First-principles data

compound & space group & case & theory & remark & result \\
\hline
the gas-phase protolysis WBr4I + HI → WBr3I2 + HBr & - & - & ωB97X-D3(BJ) & - & length of the new tungsten–iodine bond in the first reaction product 2.57 Å; first-product Mayer bond order for the newly created W–I bond 1.25; Hirshfeld partial charge on the W atom of the first product 0.32 e; interatomic distance R(H-Br) of the newly created bond in the second product 1.42 Å; H-Br Mayer BO (bond formed, product 2) 0.99 \\
an extra F atom in amorphous Al60Ti40 & - & in one cell, at the highest saddle of the easiest endless path, with nearby atoms Al 1.91, Al 1.99, Ti 2.09 Å away & r²SCAN & a learned potential made the glass; no mode is imaginary here, as the unstable one also moves the host & vibrational frequency ν$_{min}$ of F (lowest of 3 modes, fixed host) 81 cm⁻¹; frequency of the second-lowest of the three fluorine vibrational modes with the host held fixed 248 cm⁻¹; highest of the three F vibrational frequencies with host atoms fixed 288 cm⁻¹ \\
TS2 for Si–Ge bond cleavage in SiH$_{2}$(GeH$_{3}$)-GeH$_{3}$ (SiGe cluster model) by aqueous OH⁻ & - & 2 further explicit waters, etchant at 1 mol/L, associative path; at this point: Si-Ge breaks & B3LYP-D4/C-PCM & - & Si–Ge distance to the leaving group 2.820 Å; unsigned wavenumber of the imaginary mode 57 cm⁻¹ \\
aqueous Si-O bond scission in Si(NH$_{2}$)$_{3}$-OSiH$_{3}$, a silicon oxynitride cluster, by HF in the presence of HCl & - & extra explicit H2O: 3, etchant: 1 mol/L, preassociated, mechanism: associative & r2SCAN-D4/SMD//B3LYP-D4 & this method missed its lab check; in ωB97M-V/SMD it lies below a neighboring minimum, so is no barrier from that side & TS3 free energy referenced to the free reactants (H transfer, 25 °C) -91.3 kJ mol⁻¹; G$_{rel}$ of the 5th TS (Si-O bond scission, T = 25 °C, referenced to separated reactants) -68.8 kJ mol⁻¹ \\
α-Al2O3 & R-3c & Si on Al's site, charge -1 & r2SCAN + T-matrix & not checked against measurements; the defect's scattering is probably a little low; a charged defect's resonance can depend on the cell's size & first (lowest) phonon-scattering resonance frequency, from phase shifts, whether sharp or broad 5.1 THz \\
β-Si3N4 & P63/m & C on Si's site next to C on Si's site, net spin 1 μB at charge +1 and 0 μB at charge 0, in a metastable form at charge 0 & r²SCAN & the pair isn't bound at some charges & mass-weighted displacement ΔQ between charge states +1 and 0 1.04 amu^½ Å; maximum atomic displacement between charge states +1 and 0 0.16 Å \\
Aurivillius-phase strontium bismuth tantalum oxide & Cmc2$_{1}$, #36 & In$_{Bi}$ center & r2SCAN with HSE06 band edges & a lower state may be missing; the host's gap is unsure & (0/2−) transition level above the valence band 3.36 eV; (0/2−) transition level below the conduction band 0.41 eV \\
N substituting for O near the a-HfO$_{2}$/a-SiO$_{2}$ interface & - & 1.3 Å into the amorphous HfO2 from interface 1, at a site bonded to 3 Hf, Fermi level at the VBM of amorphous HfO2, against N2 molecules and O2 molecules & HSE & one site in one model; a nearby site is lower; a lower state of another sort isn't counted; includes a wider rearrangement of the stack; not converged with the cell's size; not checked against measurements & formation energy, charge state +4 -2.19 eV \\
C-type yttrium sesquioxide & - & Ge$_{Y}$–O$_{i}$ center, most stable geometry for each charge state & HSE & not checked against measurements & lowest of the three principal elastic dipole components, charge +1, Fermi level pinned to the VBM (positive = lattice dilation) -7.6 eV; intermediate principal component of the defect elastic dipole in charge state +1, Fermi energy at the valence-band maximum, positive for a defect that expands the host -6.1 eV; largest principal value of the elastic dipole tensor in charge state +1 with the Fermi level at the VBM (positive for lattice expansion) -0.7 eV \\
AlN (hexagonal, P63mc) with 2.78% As occupancy on the N site (1.3×10²¹ cm⁻³) & - & periodically doped with neutral impurities, r2SCAN cell parameters from before doping, excluding SOC & HSE06 on r2SCAN geometries & not checked against measurements; the valence band edge is ill-defined & doping shift ΔE$_{v}$ of the lowest-energy component of the split VB edge -0.201 eV; spectral weight in the lowest-energy level arising from valence band edge splitting 76 %; doping-induced shift of the second-lowest VBM-derived level 0.863 eV; Bloch spectral weight of the second level of the split VBM in order of increasing energy 20 % \\
iridium(IV) oxide & P4$_{2}$/mnm, #136 & one I atom captured by the Ir monovacancy & RPBE on rescaled r2SCAN geometries & not checked against measurements; the small cell strains the interstitial, raising its energy & log10 of the vacancy concentration per host atom required to trap 50% of the I at 100 °C -94.5; log10 of the vacancy concentration per host atom required to trap 50% of the I at 400 °C -52.4; log10 of the vacancy concentration per host atom required to trap 50% of the I at 800 °C -32.9 \\
short-circuited Ru(0001)/ZrO$_{2}$(001)/Ru(0001) capacitor with a polar Pca2_1 film & - & 8 cation planes thick, hcp Ru strained to fit the film, abrupt single-domain model, polarization counted from cubic fluorite, polarized from bottom to top, with one O moved from the film's outermost layer into the electrode at the bottom interface, one per 80 Å², neutral cell, planes counted from the interface that the polarization points away from & r2SCAN+rVV10 & not checked against measurements; the electrode is strained by up to 5.5% & out-of-plane polar displacement of cations relative to anions in cation layer 2 0.31 Å; out-of-plane polar displacement of cations relative to anions in cation layer 3 0.32 Å; out-of-plane polar displacement of cations relative to anions in cation layer 4 0.32 Å; out-of-plane polar displacement of cations relative to anions in cation layer 5 0.33 Å; out-of-plane polar displacement of cations relative to anions in cation layer 6 0.33 Å; out-of-plane polar displacement of cations relative to anions in cation layer 7 0.35 Å \\
reaction Si(CH$_{3}$)$_{3}$(N(CH$_{3}$)$_{2}$)(g) + HBr(g) → SiBr(CH$_{3}$)$_{2}$(N(CH$_{3}$)$_{2}$)(g) + CH$_{4}$(g) & - & - & transition-state theory with Eckart tunneling on ωB97M-V//ωB97X-D3(BJ) & this method missed its lab check on rates & log10 of the fraction of collisions leading to reaction at 100 °C (high-pressure limit) -20.3; log10 of the fraction of collisions leading to reaction at 200 °C (high-pressure limit) -17.0; log10 of the fraction of collisions leading to reaction at 300 °C (high-pressure limit) -14.9; log10 of the fraction of collisions leading to reaction at 400 °C (high-pressure limit) -13.4 \\
BeO with 50% cation-site Mg doping in the layered-hexagonal (h-BN-type) phase, layers held planar & - & fully relaxed, single Be$_{24}$Mg$_{24}$O$_{48}$ SQS & LDA & the same calculation in HSE06 missed its lab check & calculated band-gap energy (counting any defect levels) 3.71 eV \\
slab of Ge(110) whose top-layer atoms are each capped with one H & - & etch step (*Ge)(*GeH)2Ge• + Cl2(g) → (*Ge)(*GeH)2GeCl + Cl(g) (the dangling bond taking Cl from Cl2), supercell cross-section 1.36 nm² & HSE06-D3(BJ)//r2SCAN+rVV10 & not checked against measurements; other bonds change too; without the halogen atom's spin-orbit coupling & ΔE (separated reactants → separated products) -1.24 eV; ΔE (separated reactants → adsorbed products) -2.72 eV \\
the reactant complex of the gas-phase protolysis WBr5 + CH3CH2OH → W(CH3CH2O)Br4 + HBr & - & doublet & ωB97X-D3(BJ) & - & H–Br distance (bond formed in the reaction) 2.61 Å; H-Br MBO (bond formed on reaction) 0.00 \\
amorphous InGaO_x (In/Ga = 1/2) & - & O atom (bonded to 2 Ga; 1.63 Å from the defect) at interstitial H (charge +1; as a hydroxyl; nearest metals Ga at 2.2 Å, Ga at 2.4 Å, Ga at 2.7 Å, Ga at 2.7 Å and Ga at 2.8 Å) & r²SCAN & such values missed their lab check; a learned potential made the glass; includes a lasting rearrangement of the glass & ¹⁷O quadrupolar coupling constant C_Q -5.41 MHz; quadrupole asymmetry parameter η 0.50 \\
HfO2 & Pca21 & F on O's site next to Y on Hf's site, charge -1, spin 1/2, on the O site with 3 Hf at a mean 2.10 Å, about C1 symmetry, nucleus: F with 2 Hf at 2.16 to 2.20 Å and 1 Y at 2.36 Å, part of the defect, 2.16 Å from the atom with the most spin & DD-PBE0 on HSE06 geometries & this charge is never the stable one; the electron may be partly the host's own & isotropic ¹⁹F hyperfine coupling constant -3.65 MHz; anisotropic hf coupling A$_{aniso}$ of ¹⁹F (A∥ = A$_{iso}$ + 2A_aniso) 3.70 MHz; net spin within the atom's Voronoi cell 0.008 electrons \\
C on Si's site near the interface of nitrided SiO2 on the polar faces of 4H-SiC & - & 1.1 Å into the 4H-SiC from interface 2, the C face, (000-1), of 4H-SiC against nitrided SiO2, at a site bonded to 2 C + 2 N & HSE & one site in one model; this method missed its lab check & C-13 Fermi-contact coupling constant of the atom with the highest spin density, charge state -1 104.0 MHz \\
gas-phase conversion of SiHI$_{2}$CH$_{3}$ to SiHI$_{3}$ via protonolysis by HI with release of CH$_{4}$ & - & - & transition-state theory with Eckart tunneling on PBE0-D3(BJ)//ωB97X-D3(BJ) & the same calculation in ωB97M-V missed its lab check on rates & log10(k$_{∞}$/cm³ molecule⁻¹ s⁻¹) at 100 °C -37.4; log10(k$_{∞}$/cm³ molecule⁻¹ s⁻¹) at 200 °C -32.4; log10(k$_{∞}$/cm³ molecule⁻¹ s⁻¹) at 300 °C -29.1; log10(k$_{∞}$/cm³ molecule⁻¹ s⁻¹) at 400 °C -26.8 \\
SiO$_{2}$(101) (α-cristobalite, 4.9 single silanols/nm²) & - & band of the antisymmetric Si-O stretch of O bonded to two Si (one mode per cell) at the reacting site before the step O-SiMe3* + SiCl4 → O-SiCl3* + SiMe3Cl (earlier: SiMe3(NMe2) binds at O-H and loses NMe2 as HNMe2), supercell cross-section 1.6 nm² & HSE06-D3(BJ) & - & average bond length for the stretching mode 1.620 Å \\
amorphous phase of In-Ga-Zn-O with 5:1:6 cation stoichiometry & - & hydroxyl's O at interstitial H (charge +1) & LAK with a full core hole on r2SCAN geometries & such values missed their lab check; a learned potential made the glass; some sites aren't minima in HSE06; some sites include a lasting rearrangement of the glass & spread (1 s.d.) of the shift in the centre of gravity of the O K-edge absorption among 30 sites 0.23 eV; change in centroid energy of an atom's O K-edge absorption on introducing the defect, averaged over the 11 sites with a first coordination shell of 2 In and 1 Zn 0.93 eV; per-atom defect-induced shift of the O K-edge centroid, averaged over the 7 O sites coordinated by 3 In 1.08 eV; change in centroid energy of an atom's O K-edge absorption on introducing the defect, averaged over the 8 sites with a first coordination shell of 1 In and 2 Zn 0.96 eV \\
the gas-phase ligand exchange InH(CH3)2 + SiH4 → InH2(CH3) + SiH3CH3 & - & - & transition-state theory with Eckart tunneling on PBE0-D3(BJ)//ωB97X-D3(BJ) & not checked against measurements & log10(k$_{∞}$/cm³ molecule⁻¹ s⁻¹) at 100 °C -30.0; log10(k$_{∞}$/cm³ molecule⁻¹ s⁻¹) at 200 °C -26.5; log10(k$_{∞}$/cm³ molecule⁻¹ s⁻¹) at 300 °C -24.2; log10(k$_{∞}$/cm³ molecule⁻¹ s⁻¹) at 400 °C -22.5 \\
amorphous phase of In-Ga-Zn-O with 1:2:1 cation stoichiometry & - & O atom (bonded to 2 Ga and 1 Zn; 3.14 Å from the defect) at interstitial H (charge -1; as a hydroxyl; nearest metals Ga at 2.5 Å, In at 2.7 Å, In at 3.0 Å, Ga at 3.1 Å and Zn at 3.1 Å) & r²SCAN & not checked against measurements; a learned potential made the glass; it may ionize in a larger cell; metals trap two of the electrons, and in HSE06 such forms are almost never as stable as charge +1; without the cell's charged background, about 0.2 eV higher per unit of positive charge; with the core hole its sign may differ & initial-state contribution to the O 1s binding energy shift from the average over O atoms in the defect-free film 0.06 eV; initial-state O 1s core-level binding energy shift relative to the same atom in the defect-free structure -0.06 eV \\